{"compound": "Ru at the Σ5 (310)[001] symmetric tilt grain boundary in bcc Mo", "system": "one solute atom per 0.78 nm²", "method": "PBEsol", "remark": "only its sign in r2SCAN was checked against measurements", "Rice-Wang change in work of separation per solute atom, solute left in its as-cleaved position (negative if embrittling) [eV]": -0.17}
{"compound": "sulfur at the coincidence interface joining Rh(111) to bcc Ta(110)", "system": "one solute atom per 0.75 nm², matched at 6:5 surface cells, rotated by 19.5°, Ta strained by -0.4% and -2.4%", "method": "PBEsol", "remark": "the same calculation in r2SCAN missed its lab check; an idealized interface, with no sites tried inside the Ta; the conductor would break within itself first", "free-surface minus interface segregation energy per solute atom (Rice-Wang, negative = embrittling), with the solute on the Rh fracture surface [eV]": -2.38}
{"compound": "As_Si substitutional defect at the coincidence-site-lattice interface of Si-terminated CoSi2(111) and Ru(0001)", "system": "one solute atom per 0.86 nm², matched at 7:13 surface cells, rotated by 5.2°, Ru strained by 2% and 2%", "method": "RPBE", "remark": "the same calculation in r2SCAN missed its lab check; an idealized interface, with no sites tried inside the Ru; the conductor would break within itself first", "free-surface minus interface segregation energy per solute atom (Rice-Wang, negative = embrittling), with the solute on the Ru fracture surface [eV]": -1.37}
{"compound": "S substituting for Cu at the coincidence interface of Al-terminated θ-CuAl2(001) with TiN(001)", "system": "one solute atom per 0.72 nm², matched at 1:4 surface cells, rotated by 0°, TiN strained by 0.3% and 0.3%", "method": "PBEsol", "remark": "the same calculation in r2SCAN missed its lab check; an idealized interface, with no sites tried inside the TiN", "Rice-Wang ΔW_sep per solute, solute retained on the cleaved TiN surface (< 0 embrittling) [eV]": 0.24}
{"compound": "Ni at the Cu(111)/TiN(111) coincidence interface with Ti-terminated TiN", "system": "one solute atom per 0.66 nm², matched at 4:3 surface cells, rotated by 30°, TiN strained by -2.4% and -2.4%", "method": "r²SCAN", "remark": "this method missed its lab check; an idealized interface, with no sites tried inside the TiN; the conductor would break within itself first", "free-surface minus interface segregation energy per solute atom (Rice-Wang, negative = embrittling), with the solute on the Cu fracture surface [eV]": 0.27, "W_sep(segregated) − W_sep(clean), solute on the Cu free surface [J/m²]": 0.07}
{"compound": "interstitial C at the coincidence interface of Pnma NiSi(010) with two sheets of graphene", "system": "one solute atom per 1.13 nm², matched at 4:21 surface cells, rotated by 12.6°, graphene strained by 2.4% and 1%", "method": "RPBE+D4", "remark": "the same calculation in r2SCAN missed its lab check; an idealized interface, with no sites tried inside the graphene", "Rice-Wang ΔW_sep per solute, solute retained on the cleaved NiSi surface (< 0 embrittling) [eV]": -0.01}
{"compound": "oxygen segregated at the Mo(001)∥TiN(001) coincidence interface", "system": "one solute atom per 0.79 nm², matched at 8:9 surface cells, rotated by 45°, TiN strained by -0.7% and -0.7%", "method": "r²SCAN", "remark": "this method missed its lab check; an idealized interface, with no sites tried inside the TiN", "free-surface minus interface segregation energy per solute atom (Rice-Wang, negative = embrittling), with the solute on the Mo fracture surface [eV]": -1.51, "W_sep(segregated) − W_sep(clean), solute on the Mo free surface [J/m²]": -0.30}
{"compound": "hcp-Ru STGB (11-24)[1-100] with N solute", "system": "one solute atom per 0.65 nm²", "method": "RPBE", "remark": "only its sign in r2SCAN was checked against measurements", "Rice-Wang change in work of separation per solute atom, solute left in its as-cleaved position (negative if embrittling) [eV]": -1.11}
{"compound": "P at the coincidence-site interface formed by Ru(0001) and 3C-SiC(111) with Si termination", "system": "one solute atom per 0.76 nm², matched at 4:3 surface cells, rotated by 30°, SiC strained by 1.4% and 1.4%", "method": "r²SCAN", "remark": "this method missed its lab check; an idealized interface, with no sites tried inside the SiC; includes a transfer of charge that parted faces wouldn't have", "Rice-Wang ΔW_sep per solute, solute retained on the cleaved SiC surface (< 0 embrittling) [eV]": -1.34, "change in interfacial work of separation ΔW_sep per area, solute on the SiC side after fracture [J/m²]": -0.28}
{"compound": "Si at the coherent interface of Rh(111) with Ru(0001)", "system": "one solute atom per 0.75 nm², matched at 1:1 surface cells, rotated by 0°, Ru strained by -0.6% and -0.6%", "method": "RPBE", "remark": "the same calculation in r2SCAN missed its lab check; an idealized interface, with no sites tried inside the Ru; the conductor would break within itself first", "free-surface minus interface segregation energy per solute atom (Rice-Wang, negative = embrittling), with the solute on the Rh fracture surface [eV]": -0.54}
{"compound": "S substituting for Ti at the coincidence interface of C54 TiSi2(001) with Ru(0001)", "system": "one solute atom per 0.79 nm², matched at 1:3 surface cells, rotated by 29.9°, Ru strained by 2% and 1.4%, with a the shortest axis and c the longest", "method": "PBEsol", "remark": "the same calculation in r2SCAN missed its lab check; an idealized interface, with no sites tried inside the Ru; the conductor would break within itself first", "free-surface minus interface segregation energy per solute atom (Rice-Wang, negative = embrittling), with the solute on the Ru fracture surface [eV]": -3.94}
{"compound": "chlorine at the coincidence-lattice interface of copper (111) with the (0001) face of β-phase Si3N4", "system": "one solute atom per 0.50 nm², matched at 9:1 surface cells, rotated by 0°, Si3N4 strained by -0.3% and -0.3%", "method": "r²SCAN", "remark": "this method missed its lab check; an idealized interface, with no sites tried inside the Si3N4; the conductor would break within itself first; the fracture surfaces are metastable", "free-surface minus interface segregation energy per solute atom (Rice-Wang, negative = embrittling), with the solute on the Cu fracture surface [eV]": -2.72, "W_sep(segregated) − W_sep(clean), solute on the Cu free surface [J/m²]": -0.87}
{"compound": "substitutional Mo at the Al site of the Σ5 (310)[001] symmetric tilt grain boundary in CsCl-type RhAl", "system": "one solute atom per 0.84 nm²", "method": "PBEsol", "remark": "not checked against measurements", "Rice-Wang embrittlement energy per solute atom, signed negative for embrittlers and positive for cohesion enhancers, solute at its lowest-energy site on either fracture surface [eV]": 0.35}
{"compound": "C at the Rh(111)/3C-SiC(111) coincidence interface with Si-terminated SiC", "system": "one solute atom per 0.75 nm², matched at 4:3 surface cells, rotated by 30°, SiC strained by 0.7% and 0.7%", "method": "PBEsol", "remark": "the same calculation in r2SCAN missed its lab check; an idealized interface, with no sites tried inside the SiC; the conductor would break within itself first", "free-surface minus interface segregation energy per solute atom (Rice-Wang, negative = embrittling), with the solute on the Rh fracture surface [eV]": -0.30}
{"compound": "S in place of Al at the Al3Sc(111) / TaN(0001) (WC-type, N-terminated) coincidence interface", "system": "one solute atom per 0.87 nm², matched at 1:4 surface cells, rotated by 0°, TaN strained by -1.6% and -1.6%", "method": "PBEsol", "remark": "the same calculation in r2SCAN missed its lab check; an idealized interface, with no sites tried inside the TaN; the fracture surfaces are metastable; the conductor would break within itself first", "Rice-Wang ΔW_sep per solute, solute retained on the cleaved TaN surface (< 0 embrittling) [eV]": 0.37}
{"compound": "N at the coincidence interface of Mo(110) with N-terminated wurtzite AlN(000-1)", "system": "one solute atom per 0.84 nm², matched at 6:5 surface cells, rotated by 19.5°, AlN strained by 1.4% and -0.6%", "method": "r²SCAN", "remark": "this method missed its lab check; an idealized interface, with no sites tried inside the AlN", "free-surface minus interface segregation energy per solute atom (Rice-Wang, negative = embrittling), with the solute on the Mo fracture surface [eV]": -0.86, "W_sep(segregated) − W_sep(clean), solute on the Mo free surface [J/m²]": -0.16}